At the an estimate of Eu²⁺'s light (r2SCAN+U ΔSCF and a learned potential's force constants) level, SrAl2S4 (strontium thioaluminate) [I422] shows an estimated Stokes shift of divalent europium luminescence of 0.12 eV and an estimated FWHM of the Eu²⁺ emission band at 300 K of 134 meV.
According to HSE06 trap levels in multiphonon rate equations with Poisson's equation, HfO2:Zr (6 nm, uncomplexed Zr) on SiO2 (1.25 nm) has a log₁₀(ΔVth/mV) of 0.726.
At the r2SCAN meta-GGA level, GdNiGa4 [Cmcm] shows a crystal density of 8.07 g cm⁻³, a decomposition energy (negative if stable) of 9 meV atom⁻¹, a cohesive energy of the solid of 3.89 eV atom⁻¹ and an electronic DOS g(EF) of 0.30 per eV per atom.
At the r2SCAN meta-GGA level, BaAg2 (11-22) [P6/mmm] shows a work function of 2.65 eV.
At the DFT (PBE) level, L12 trinickel silicide (221) (treated as non-magnetic) shows a surface energy of 2.14 J m-2.
According to r2SCAN meta-GGA, SrTi2Al20 [Fd-3m] has a V/N of 17.2 Å3/atom.
According to r2SCAN meta-GGA, LaSm3Bi8O18 [P2] has a V/N of 17.6 Å3/atom.
At the DFT (PBE) level, hcp scandium (treated as non-magnetic) shows a crystal density of 3.03 g cm⁻³, a cohesive energy of the solid of 4.12 eV atom⁻¹ and an electronic DOS g(EF) of 2.09 per eV per atom. Measurements on Sc (P63/mmc) find a cohesive energy of 3.93 eV per atom. Measurements on Sc (α, P63/mmc) find a density of 3 g/cm³ (300 K).